Crystal; Space group; Functional; cv at 298 K [J g⁻¹ K⁻¹]
BaGeB2Se6; P1; DFT (r2SCAN); 0.309
In2AlN3; Cmc21; DFT (r2SCAN); 0.361
BaGeOF4; Pbcm; DFT (r2SCAN); 0.469
Sc2GeS4; Pnma; DFT (r2SCAN); 0.546
Ga4SnSb2Te; I-42m; r2SCAN+rVV10; 0.248
Cu3PSe3S; Cm; DFT (r2SCAN); 0.377
SrZnCl4; I41/a; r2SCAN+rVV10; 0.480
Sr3Cu2Fe2O5Se2; I4/mmm; DFT (r2SCAN); 0.416
Zn3Mn9O16; P-4m2; r2SCAN+U; 0.563
Ca2MnAs2; Cmc21; DFT (r2SCAN); 0.415
CaZnNiF6; P42nm; r2SCAN+U; 0.695
α-lead orthovanadate; C2; DFT (r2SCAN); 0.301
Ba2FeScO5; P21/m; r2SCAN+U; 0.410
chalcopyrite ZnGeAs2; I-42d; DFT (r2SCAN); 0.323
Ba3Si4P6; P21/m; DFT (r2SCAN); 0.397
BaZn3(BO3)2F2; P-3; DFT (r2SCAN); 0.511
Pr2Te4O11; C2/c; DFT (r2SCAN); 0.348
W3MoSe2S6; P3m1; r2SCAN+rVV10; 0.259
SiO2 (silica); R-3; DFT (r2SCAN); 0.734
Li2Ag3PuO6; C2/m; DFT (r2SCAN); 0.362
CsHSeO4 (cesium hydrogen selenate); P21/c; DFT (r2SCAN); 0.429
Ba2GaSbO; P21/m; r2SCAN+rVV10; 0.244
TiAs2O7 (titanium pyroarsenate); P21/c; DFT (r2SCAN); 0.568
Mg6HfS8; Fm-3m; DFT (r2SCAN); 0.582